Si0.5Ge0.5(100):OH,H with OH on Si and H on Ge in each dimer, alternating sides along the row, reaction O-H* + MoOCl4 → O-MoOCl3* + HCl, A = 1.22 nm² per cell / optB88-vdW//r2SCAN+rVV10 (remark: r2SCAN+rVV10 missed its lab check on barriers; one random arrangement of the alloy) / TS energy relative to separated reactants -1.08 eV
clean W(110), reaction Hf(NMe2)4 → C8H23HfN4* + H* (by C-H scission; Hf(NMe2)4 = tetrakis(dimethylamido)hafnium) at a full inhibitor layer of phenylphosphonic acid (bound by PhPO3H2 → PC6H6O3* + ½ H2; 2.0 per nm²), A = 1.48 nm² per cell / rev-vdW-DF2//r2SCAN+rVV10 (remark: not checked against measurements; other bonds change too) / reaction energy from the separated reactants to the adsorbed products -1.49 eV
disordered RuO2 layer on Ru(0001), with 3.8 OH per nm² (a model of ruthenium's native oxide), reaction Hf(NEtMe)4 → C12H31HfN4* + H* (by C-H scission; Hf(NEtMe)4 = tetrakis(ethylmethylamido)hafnium), A = 1.57 nm² per cell / r2SCAN+rVV10 (remark: a structure isn't fully relaxed; one patch of a glass that a learned potential made) / net Bader charge of the reacting Ru atom at the TS 1.18 e / net Bader charge of the reacting C atom at the TS 0.61 e / net Bader charge of the reacting H atom at the TS -0.07 e
clean Ru(0001), reaction C2H5S2* → C2H4 + HS* + S* at a full inhibitor layer of 1,2-ethanedithiol (bound by ethanedithiol → C2H5S2* + ½ H2; 3.2 per nm²), A = 1.57 nm² per cell / transition-state theory on rev-vdW-DF2//r2SCAN+rVV10 (remark: r2SCAN+rVV10 missed its lab check on layers' densities and losses; with estimated vibrations) / Arrhenius parameter E_a for the forward rate constant at 250 °C 0.14 eV / log10(k_f/s⁻¹) at 250 °C 12.5 / log10(forward TOF / s⁻¹) at 250 °C, without the back reaction 12.4
amorphous Si3N4, surface groups: 4.3 NH2/nm² + 4.3 NH/nm², reaction N-H* + MoO2Cl2 → N-MoO2Cl* + HCl at a full inhibitor layer of octylphosphonic acid (bound by OctPO3H2 + NH2* → PC8H18O3* + NH3; 4.3 per nm²), A = 1.16 nm² per cell / rev-vdW-DF2//r2SCAN+rVV10 (remark: not checked against measurements; from a constrained structure, not a true saddle; its edge-sharing tetrahedra may be unusually reactive; one patch of a glass that a learned potential made; other bonds change too; the slab has a lower form; the true top may be higher) / TS energy relative to separated reactants 1.64 eV / E_TS − E_IS, with the adsorbed state as initial state (IS) 1.92 eV
bare Cu(100), reaction Ru(tmm)(CO)3 → C7H5O3Ru* + H* (by C-H scission; Ru(tmm)(CO)3 = tricarbonyl(trimethylenemethane)ruthenium), 1.01 nm² cell / optB88-vdW//r2SCAN+rVV10 (remark: r2SCAN+rVV10 missed its lab check on barriers; the adsorbed molecule has a nearly broken bond) / E_TS − E_IS, with the adsorbed state as initial state (IS) 1.78 eV
amorphous HfO2 with 6.7 OH per nm², reaction O-[C4H12NSi]* + MoO2Cl2 → O-MoO2Cl* + [C4H12NSi]Cl at a full inhibitor layer of bis(dimethylamino)dimethylsilane (bound by SiMe2(NMe2)2 + H* → SiC4H12N* + C2H7N; 1.7 per nm²), less one molecule per cell,, 1.19 nm² cell, gas at 10 Pa / transition-state theory on rev-vdW-DF2//r2SCAN+rVV10 (remark: not checked against measurements; one patch of a glass that a learned potential made; with estimated vibrations) / decadic logarithm of the rate coefficient in s⁻¹ for reaction out of the adsorbed state at 400 °C -0.6
amorphous Si2N2O with 1.7 NH2, 3.4 OH and 3.4 NH per nm², reaction N-H* + Ru(PhEt)(Et-chd) → N-Ru(PhEt)(Et-chd·H)* (Ru(PhEt)(Et-chd) = (1-ethyl-1,4-cyclohexadiene)(ethylbenzene)ruthenium), 1.18 nm² cell, gas at 10 Pa / transition-state theory on HSE06-D3(BJ)//r2SCAN+rVV10 (remark: r2SCAN+rVV10 missed its lab check on sticking probabilities; a lower path may exist; its edge-sharing tetrahedra may be unusually reactive; one patch of a glass that a learned potential made; the product can fall back, so it assumes a further step that takes 1 s; the slab has a lower form; with estimated vibrations) / log10 of the net rate per site in s⁻¹ at 150 °C, ignoring competing reactions -21.8 / log10 of the net rate per site in s⁻¹ at 250 °C, ignoring competing reactions -20.7 / log10 of the net rate per site in s⁻¹ at 350 °C, ignoring competing reactions -20.0 / log10 of the net rate per site in s⁻¹ at 450 °C, ignoring competing reactions -19.5
bare cubic-phase TaN(100) with a distortion, full inhibitor layer of trimethoxy(propyl)silane (bound by Si(nPr)(OMe)3 → SiC6H15O3* + ½ H2), supercell area 1.54 nm², surface density 1.3 molecules per nm² / r2SCAN+rVV10 (remark: this method missed its lab check on layers' densities and losses; its electronic state is in doubt) / reaction energy per molecule, averaged over the layer -2.99 eV
TiN(111), with a full layer of O in the places of the next N, and H on one O in three, carrying the product of O-H* + Mo(MeCp)(CO)2(NO) → O-Mo(CO)2(NO)* + MeCpH, reaction Mo(CO)2(NO)* + H2 → Mo(CO)(NO)(H2)* + CO, 0.93 nm² cell / optB88-vdW//r2SCAN+rVV10 (remark: not checked against measurements) / reaction energy from the separated reactants to the adsorbed products 0.99 eV / ΔE, separated reactants → separated products 1.25 eV / energy required to desorb the gaseous product 0.27 eV
(0001)-oriented wurtzite ZnO with a hydroxyl-terminated surface carrying 5.6 bridged OH groups/nm², reaction O-H* + MoCl5 → O-MoCl4* + HCl, 10 Pa gas pressure, 1.08 nm² cell / transition-state theory on rev-vdW-DF2//r2SCAN+rVV10 (remark: this method missed its lab check on sticking probabilities; a higher saddle may lie on the way; includes a rearrangement of the surface; the polar slab has an unscreened field; the saddle may be that of another motion; with estimated vibrations) / log10 of the net rate per site in s⁻¹ at 150 °C, ignoring competing reactions -5.1 / log10 of the net rate per site in s⁻¹ at 250 °C, ignoring competing reactions -1.6 / log10 of the net rate per site in s⁻¹ at 350 °C, ignoring competing reactions 0.8 / log10 of the net rate per site in s⁻¹ at 450 °C, ignoring competing reactions 2.5
2×1 reconstruction of Si(100) with one OH and one H coadsorbed on each dimer and OH at the same end of every dimer in a row, RuO4 adsorbed, A = 1.18 nm² per cell / r2SCAN+rVV10 (remark: a lower, reacted state exists; an electron probably moves on adsorption) / adsorption-induced change in cell dipole moment, positive with the positive end outward -0.70 e Å / ZPE correction to the adsorption energy 0.01 eV / harmonic adsorption entropy at 250 °C and 1 bar -155 J/(mol K)
clean Co(0001), bis(ethylcyclopentadienyl)ruthenium adsorbed on a full inhibitor layer of acetic acid (bound by AcOH → C2H3O2* + ½ H2; 6.8 per nm²), less one molecule per cell,, A = 1.47 nm² per cell / r2SCAN+rVV10 / interatomic distance of the closest molecule–inhibitor hydrogen–hydrogen pair 2.15 Å / height of the precursor Ru atom above the topmost heavy atom of the undisturbed layer 3.1 Å
clean p(2×2)-reconstructed Ge(100) surface with asymmetric dimers, reaction Si3H8 → SiH2(SiH3)* + SiH3*, A = 1.28 nm² per cell / optB88-vdW//r2SCAN+rVV10 (remark: not checked against measurements) / reaction energy from the separated reactants to the adsorbed products -1.84 eV
a-MoO3 surface (4.1 OH nm⁻²) representing the native oxide of molybdenum, reaction [C5H4N]H* + Hf(NMe2)4 → [C5H4N]Hf(NMe2)3* + HNMe2 (Hf(NMe2)4 = tetrakis(dimethylamido)hafnium) at a full inhibitor layer of pyridine (bound by pyridine → C5H4N* + H*; 2.0 per nm²), 10 Pa gas pressure, 1.46 nm² cell / transition-state theory on r2SCAN+rVV10 (remark: not checked against measurements; from a constrained structure, not a true saddle; its electronic state is in doubt; one patch of a glass that a learned potential made; with estimated vibrations) / log10 of the attempt frequency for reaction from the adsorbed state in s⁻¹ at 250 °C 11.8 / decadic logarithm of the rate coefficient in s⁻¹ for reaction out of the adsorbed state at 250 °C 10.2
bare Ru(0001) compared with amorphous Al2O3 with 7.2 F per nm², initial uptake of bis(cyclopentadienyl)ruthenium with no inhibitor, p_precursor = 10 Pa / transition-state theory on rev-vdW-DF2//r2SCAN+rVV10 (no better than guessing on published processes) (remark: this method missed its lab check on sticking probabilities; first steps on ideal surfaces, not a film's selectivity; one patch of a glass that a learned potential made; the limits are for a further step that takes 1 s or no time; the slab has a lower form; this approach missed its lab check on selectivity; uptake on Ru(0001) may be too high; uptake on fluorinated Al2O3 may be too low) / lower limit of the log₁₀ uptake-rate ratio, Ru(0001) to fluorinated Al2O3, at 150 °C 33.9 / lower limit of the log₁₀ uptake-rate ratio, Ru(0001) to fluorinated Al2O3, at 250 °C 28.3 / lower limit of the log₁₀ uptake-rate ratio, Ru(0001) to fluorinated Al2O3, at 350 °C 24.4 / upper limit of log10[r(Ru(0001))/r(F-terminated Al2O3)] at 150 °C 42.2 / upper limit of log10[r(Ru(0001))/r(F-terminated Al2O3)] at 250 °C 37.3 / upper limit of log10[r(Ru(0001))/r(F-terminated Al2O3)] at 350 °C 34.0
OH-terminated amorphous TiO2 (4.1 OH per nm²) carrying O-Ru(C5H5)(CO)2* formed via O-H* + RuCpEt(CO)2 → O-Ru(C5H5)(CO)2* + C2H6, reaction Ru(C5H5)(CO)2* + H2 → RuH(C5H5)(CO)2* + H* (with that H on an atom that held the fragment), A = 1.46 nm² per cell / HSE06-D3(BJ)//r2SCAN+rVV10 (remark: not checked against measurements; a product has no bond to the surface, and might desorb; one patch of a glass that a learned potential made; other bonds change too) / reaction energy from the separated reactants to the adsorbed products -0.74 eV
bare β-Mo2N(001), reaction SiMe3(NMe2) → SiMe3* + NMe2* (SiMe3(NMe2) = (dimethylamino)trimethylsilane), 1.44 nm² cell, gas at 10 Pa / transition-state theory on optB88-vdW//r2SCAN+rVV10 (remark: r2SCAN+rVV10 missed its lab check on sticking probabilities; its electronic state is in doubt; r2SCAN+rVV10's magnetism here may be an artefact; the path was followed in a higher electronic state; the slab has a lower form; with estimated vibrations) / decadic logarithm of the rate coefficient in s⁻¹ for reaction out of the adsorbed state at 250 °C 3.0
clean Ru(0001) relative to clean a-HfO2, initial uptake of tricarbonyl(trimethylenemethane)ruthenium with no inhibitor, p_precursor = 10 Pa / transition-state theory on r2SCAN+rVV10 (no better than guessing on published processes) (remark: this method missed its lab check on sticking probabilities; first steps on ideal surfaces, not a film's selectivity; one patch of a glass that a learned potential made; the limits are for a further step that takes 1 s or no time; this approach missed its lab check on selectivity; uptake on Ru(0001) may be too high) / lower limit of log10 of the uptake rate on Ru(0001) over that on bare HfO2 at 150 °C 0.0 / lower limit of log10 of the uptake rate on Ru(0001) over that on bare HfO2 at 250 °C 0.0 / lower limit of log10 of the uptake rate on Ru(0001) over that on bare HfO2 at 350 °C 0.1 / upper limit of log10 of the uptake rate on Ru(0001) over that on bare HfO2 at 150 °C 2.4 / upper limit of log10 of the uptake rate on Ru(0001) over that on bare HfO2 at 250 °C 5.6 / upper limit of log10 of the uptake rate on Ru(0001) over that on bare HfO2 at 350 °C 6.6
4H-SiC(0001):H (one Si–H bond per topmost Si), reaction Si-H* + Hf(NEtMe)4 → Si-Hf(NEtMe)3* + HNEtMe (Hf(NEtMe)4 = tetrakis(ethylmethylamido)hafnium), A = 1.56 nm² per cell / r2SCAN+rVV10 (remark: not checked against measurements; on the hexagonally stacked one of this polytype's two terraces) / reaction energy from the separated reactants to the adsorbed products 0.23 eV / ΔE, separated reactants → separated products 0.69 eV / overall reaction energy, separated reactants to separated products (annealed surface) 0.35 eV / energy required to desorb the gaseous product 0.46 eV
bare Mo(110), reaction [O]* + MoO2Cl2 → Cl* + [O]MoO2Cl* at a full inhibitor layer of acetic acid (bound by AcOH → C2H3O* + O* + ½ H2; 3.9 per nm²), 1.54 nm² cell / rev-vdW-DF2//r2SCAN+rVV10 (remark: not checked against measurements; what leaves is a radical) / ΔE, separated reactants → separated products 3.74 eV
clean Cu(111) vs. β-Si3N4(0001) bearing 6.0 OH/nm² and 6.0 NH/nm², initial uptake of bis(cyclopentadienyl)dimethylhafnium with no inhibitor, p_precursor = 10 Pa / transition-state theory on rev-vdW-DF2//r2SCAN+rVV10 (no better than guessing on published processes) (remark: this method missed its lab check on sticking probabilities; first steps on ideal surfaces, not a film's selectivity; the limits are for a further step that takes 1 s or no time; the slab has a lower form; this approach missed its lab check on selectivity; uptake on Cu(111) may be too high) / lower limit of lg of the ratio of uptake rates, Cu(111) over hydroxylated Si3N4, at 150 °C -7.1 / lower limit of lg of the ratio of uptake rates, Cu(111) over hydroxylated Si3N4, at 250 °C -5.5 / lower limit of lg of the ratio of uptake rates, Cu(111) over hydroxylated Si3N4, at 350 °C -4.4 / upper bound on log₁₀(r_Cu(111)/r_Si3N4) for hydroxylated Si3N4 at 150 °C -3.4 / upper bound on log₁₀(r_Cu(111)/r_Si3N4) for hydroxylated Si3N4 at 250 °C -2.8 / upper bound on log₁₀(r_Cu(111)/r_Si3N4) for hydroxylated Si3N4 at 350 °C -2.3
amorphous WO3 slab with a surface OH density of 4.1 per nm², modeling the native oxide on tungsten, reaction Mo(cht)(CO)3 → C10H7MoO3* + H* (by C-H scission; Mo(cht)(CO)3 = tricarbonyl(cycloheptatriene)molybdenum), 10 Pa gas pressure, 1.46 nm² cell / transition-state theory on r2SCAN+rVV10 (remark: this method missed its lab check on sticking probabilities; a higher saddle may lie on the way; an unconfirmed saddle; an upper limit; one patch of a glass that a learned potential made; other bonds change too; the product can fall back, so it assumes a further step that takes 1 s; with estimated vibrations) / log10 of the net rate per site in s⁻¹ at 150 °C, ignoring competing reactions -20.8 / log10 of the net rate per site in s⁻¹ at 250 °C, ignoring competing reactions -19.8 / log10 of the net rate per site in s⁻¹ at 350 °C, ignoring competing reactions -19.1 / log10 of the net rate per site in s⁻¹ at 450 °C, ignoring competing reactions -18.6
amorphous SiO2 with 4.1 OH per nm², tetrakis(dimethylamido)hafnium adsorbed on a full inhibitor layer of (dimethylamino)dimethyl(octyl)silane (bound by SiMe2(nOct)(NMe2) + H* → SiC10H23* + C2H7N; 2.8 per nm²), 1.45 nm² cell / ωB97M-V//r2SCAN+rVV10 (remark: not checked against measurements; one patch of a glass that a learned potential made; the slab has a lower form) / molecular adsorption energy (negative if bound) -1.16 eV